First-principles data

monoclinic WAs₂ (tungsten diarsenide) (#12), (100) face, 12.0 Å thin film
functional: r2SCAN
remark: doubtful: it includes the strain energy of another functional's geometry
γ_surf: 1.21 J/m²

rhombohedral MgTiNi₂Bi₂ (#160), (112̄0) face, 6.4 Å thin film
functional: PBEsol
γ_surf: 1.21 J/m²

rhombohedral Rh₂O₃ (dirhodium trioxide) (#167), (0001) face, 4.7 Å thin film
functional: r2SCAN
remark: doubtful: it includes the strain energy of another functional's geometry
γ_surf: 1.56 J/m²

tetragonal TiRhCoAl (#99), (110) face, 4.2 Å thin film
functional: PBE
γ_surf: 1.79 J/m²

orthorhombic Pb₂SeTe (#26), (110) face, 12.7 Å thin film
functional: MACE-MPA-0 (machine-learned potential)
γ_surf: 0.11 J/m²

rhombohedral Mg₃ZnO₄ (#166), (112̄0) face, 4.5 Å thin film
functional: PBEsol
γ_surf: 2.23 J/m²

hexagonal YAgSi (#189), (101̄0) face, 12.0 Å thin film
functional: MACE-MPA-0 (machine-learned potential)
γ_surf: 1.46 J/m²

β-Ge3N4 (P63/m), (0001) surface, 6.2 Å film
functional: PBE
remark: doubtful: it includes the strain energy of another functional's geometry
γ_surf: 1.89 J/m²